DFT results

- beta-CuPd, (111) in-plane biaxial strain of -1.5%: r2SCAN meta-GGA D(E) averaged from about 0.2 eV below to about 0.2 eV above EF 0.777 states/eV per atom, average electron speed at the Fermi level 3.582 10⁵ m/s, strain energy per atom 6.376 meV per atom, ⟨σ∥⟩ (tension positive) -5.283 GPa
- Ni2GaAl [P63/mmc]: r2SCAN meta-GGA D(E) averaged from about 0.2 eV below to about 0.2 eV above EF 0.427 states/eV per atom
- Rh2Ru4MoW [Amm2]: HSE06 hybrid DFT D(E) averaged from about 0.2 eV below to about 0.2 eV above EF 0.459 states/eV per atom
- PtRh2Ru [P4/mmm]: mBEEF D(E) averaged from about 0.2 eV below to about 0.2 eV above EF 0.909 states/eV per atom, average electron speed at the Fermi level 5.388 10⁵ m/s
- Lu2RuP [Amm2]: DFT-LDA D(E) averaged from about 0.2 eV below to about 0.2 eV above EF 0.496 states/eV per atom, average electron speed at the Fermi level 3.610 10⁵ m/s
- Hf2TiB6 [P6/mmm], in the unit cell of ScHf2B6: HSE06 hybrid DFT D(E) averaged from about 0.2 eV below to about 0.2 eV above EF 0.099 states/eV per atom
- Pb2Cu2ScCa [P-3m1], under biaxial strain of +1.5% in the (0001) plane, other dimensions fixed: HSE06 hybrid DFT D(E) averaged from about 0.2 eV below to about 0.2 eV above EF 0.340 states/eV per atom, ⟨σ∥⟩ (tension positive) 2.419 GPa
- IrSi2 [Pnnm]: r2SCAN meta-GGA D(E) averaged from about 0.2 eV below to about 0.2 eV above EF 0.313 states/eV per atom
- molybdenum triboride [R-3m], under biaxial strain of +2.4% in the (0001) plane, other dimensions fixed: WC D(E) averaged from about 0.2 eV below to about 0.2 eV above EF 0.124 states/eV per atom
- Ti2MgC [R3m]: r²SCAN+SOC D(E) averaged from about 0.2 eV below to about 0.2 eV above EF 0.638 states/eV per atom, average electron speed at the Fermi level 3.060 10⁵ m/s
- Pt2Co3Al [P2/m], in the unit cell of FeCo3Pt2: BLYP+SOC D(E) averaged from about 0.2 eV below to about 0.2 eV above EF 1.241 states/eV per atom, maximum local spin moment 1.155 μ_B, maximum absolute site-resolved orbital moment m_orb 0.050 μ_B
- Al4Co2Rh [R-3m]: HSE06 hybrid DFT D(E) averaged from about 0.2 eV below to about 0.2 eV above EF 0.478 states/eV per atom
- Al2Ti6C [P4/mmm]: optPBE-vdW D(E) averaged from about 0.2 eV below to about 0.2 eV above EF 1.017 states/eV per atom
- Zr3Ta2 [Fmmm]: r2SCAN meta-GGA D(E) averaged from about 0.2 eV below to about 0.2 eV above EF 1.524 states/eV per atom
- AlZn2Pd3 [Cmmm], in the unit cell of Cu3Zn2Al: vdW-DF-C09 D(E) averaged from about 0.2 eV below to about 0.2 eV above EF 0.348 states/eV per atom
- Ru2LaAlGe2 [P4mm]: DFT (PBEsol) D(E) averaged from about 0.2 eV below to about 0.2 eV above EF 0.622 states/eV per atom, Drude ħω_p (rms average over x, y and z) 3.122 eV, basal-plane Drude plasma energy ħω_p 2.761 eV, Drude plasma frequency for light polarized along c 3.740 eV, product of resistivity and electron mean free path, averaged over directions 16.60 10⁻¹⁶ Ω m², ρ0λ within the basal plane 20.58 10⁻¹⁶ Ω m²
- Hf3Te5Se [R3], on the lattice of Ti3Te5Se: rVV10 D(E) averaged from about 0.2 eV below to about 0.2 eV above EF 0.324 states/eV per atom
- MoIr2Cu [P4/mmm]: r2SCAN meta-GGA D(E) averaged from about 0.2 eV below to about 0.2 eV above EF 0.834 states/eV per atom, average electron speed at the Fermi level 5.200 10⁵ m/s, Drude ħω_p (rms average over x, y and z) 7.405 eV, basal-plane Drude plasma energy ħω_p 7.862 eV, Drude plasma frequency for light polarized along c 6.396 eV, product of resistivity and electron mean free path, averaged over directions 5.695 10⁻¹⁶ Ω m²
- BiInY6O2 [Fm-3m], +1% uniaxial strain parallel to [110]: DFT (PBEsol) D(E) averaged from about 0.2 eV below to about 0.2 eV above EF 0.892 states/eV per atom, strain energy per atom 0.590 meV per atom, axial stress under uniaxial loading (tensile positive) 0.857 GPa
- ZrRhPdCu [Pmmm], on the lattice of ZrRhPdAu: LDA (VWN) D(E) averaged from about 0.2 eV below to about 0.2 eV above EF 0.287 states/eV per atom, average electron speed at the Fermi level 3.126 10⁵ m/s
- Pd2SrSiSb [I4mm]: HSE12 D(E) averaged from about 0.2 eV below to about 0.2 eV above EF 0.330 states/eV per atom, G_Hill 35.93 GPa, modulus of elasticity (Hill average) 94.98 GPa, C11 152.1 GPa, C12 38.68 GPa, C13 70.52 GPa
- SrHfPd2 [P4/mmm]: HSE06 hybrid DFT D(E) averaged from about 0.2 eV below to about 0.2 eV above EF 0.498 states/eV per atom, average electron speed at the Fermi level 5.161 10⁵ m/s
- VSTe [P-6m2]: r²SCAN+D3(BJ) D(E) averaged from about 0.2 eV below to about 0.2 eV above EF 0.346 states/eV per atom, electron spin polarization in an energy window around EF -10.75 %, maximum local spin moment 1.231 μ_B
- Hf2Ti2O [P4/mmm], +1% uniaxial strain along [110]: PBEsol+U D(E) averaged from about 0.2 eV below to about 0.2 eV above EF 0.714 states/eV per atom, strain energy per atom 1.012 meV per atom, axial stress under uniaxial loading (tensile positive) 2.142 GPa
- Ga2As2STe5 [R3m]: DFT-LDA D(E) averaged from about 0.2 eV below to about 0.2 eV above EF 0.281 states/eV per atom
- SnGe5 [P3m1], at 3 GPa: DFT-LDA D(E) averaged from about 0.2 eV below to about 0.2 eV above EF 0.050 states/eV per atom
- Al2PtIr [Pmmm]: r²SCAN+SOC D(E) averaged from about 0.2 eV below to about 0.2 eV above EF 0.246 states/eV per atom, average electron speed at the Fermi level 8.449 10⁵ m/s
- α-IrV: DFT (PBEsol) D(E) averaged from about 0.2 eV below to about 0.2 eV above EF 0.679 states/eV per atom, average electron speed at the Fermi level 2.760 10⁵ m/s, G_Hill 129.0 GPa, modulus of elasticity (Hill average) 338.8 GPa, ν_VRH 0.313, longitudinal sound velocity vl (polycrystalline) 5.606 km s⁻¹
- LaY2NC2 [P-3m1], -2% biaxial strain in the (0001) plane: HSE06 hybrid DFT D(E) averaged from about 0.2 eV below to about 0.2 eV above EF 0.815 states/eV per atom, strain energy per atom 10.72 meV per atom, ⟨σ∥⟩ (tension positive) -5.059 GPa
- AlCuMg6 [Amm2]: DFT (PBEsol) (remark: doubtful) D(E) averaged from about 0.2 eV below to about 0.2 eV above EF 0.311 states/eV per atom
- LaCuAl2Ga [I4mm], -3% biaxial strain in the (001) plane: PBEsol+D3(BJ) D(E) averaged from about 0.2 eV below to about 0.2 eV above EF 0.248 states/eV per atom, strain energy per atom 14.27 meV per atom, ⟨σ∥⟩ (tension positive) -4.370 GPa
- Ni2AgCuIn2 [P3m1], -1% biaxial strain in the (11-20) plane: DFT (PBEsol) D(E) averaged from about 0.2 eV below to about 0.2 eV above EF 0.468 states/eV per atom, strain energy per atom 1.674 meV per atom, ⟨σ∥⟩ (tension positive) -1.994 GPa